Computed values

Task: estimate the MACE-MPA-0 (machine-learned potential) result for TiVS4 (#109) (remark: doubtful: the cell and its end members may not have kept one structure).
Answer: mixing energy relative to TiS2 and VS2 in the P42/mnm structure 22.49 meV atom⁻¹